Simulation summary

With vdW-DF, we obtain for the (10-10) surface plane of La-Sc-Pd-Ga compound LaScPd$_{2}$Ga$_{2}$ (space group P-3m1) (11.5 Å slab) (remark: doubtful: it includes the strain energy of another functional's geometry) a surface energy of 1.31 J/m².
Calculations on HfTa$_{3}$C$_{3}$ (hafnium tantalum carbide) (space group R3m) with BLYP yield a density of states within about 0.4 eV of the Fermi level of 0.416 states/eV per atom.
Calculations on germanium replacing phosphorus in a sheet of CaPS$_{3}$ (1 of 6 replaced) with N12-SX (remark: doubtful: the cell's symmetry or starting geometry may have kept it from a lower structure) yield an electron affinity of 6.14 eV.
Calculations on vanadium replacing cadmium in zinc-blende cadmium sulfide (1 of 16 replaced) with PBEsol yield a substitution energy of 0.98 eV.
Calculations on the (10-10) surface plane of Hf$_{3}$Cu$_{4}$Si$_{2}$ (hafnium copper silicide) (space group P-62m) (21.6 Å slab) with r2SCAN+SOC (remark: doubtful: it includes the strain energy of another functional's geometry) yield a surface energy of 2.37 J/m².
Calculations on Ti2VO6 (space group C222) with HSE06 yield a density of states within about 0.4 eV of the Fermi level of 0.000 states/eV per atom and a largest spin moment on one atom of 0.759 μB.
Calculations on cadmium replacing gallium (site 3 of 3) in ordered Ga$_{0.75}$Al$_{0.25}$As (space group P2$_{1}$) (1 of 12 replaced) with HSE06 (remark: doubtful: it includes the strain energy of another functional's geometry) yield a substitution energy of 1.00 eV.
With r2SCAN, we obtain for the V-Pd-Bi compound V$_{2}$Pd$_{9}$Bi (space group P4/mmm) a density of states within about 0.4 eV of the Fermi level of 0.875 states/eV per atom, a spin polarisation near the Fermi level of 56.60 % and a largest spin moment on one atom of 1.624 μB.